DFT results

Compound, System, Theory, Remark, "C 1s core ionization energy (relative to the vacuum level of the surface with no adsorbate, calibrated using one experimental peak) [eV]"
(101) surface of α-cristobalite SiO₂ with a single-silanol density of 4.9 nm⁻², "C atom (in C4H11GaN2; bonded to 3 H and N; one of 3 alike) of the adsorbed product of the step O-Ga(NMe2)2* + H → O-Ga(NMe2)(NMeCH2)* + H2 (earlier: Ga(NMe2)3 monomer binds at O-H and loses NMe2 as HNMe2), adsorbed at an areal density of 0.61/nm²", HSE06 ΔSCF on r²SCAN+rVV10 geometries, "its lab check passed, but had no case like this; the product may have lower forms", 291.50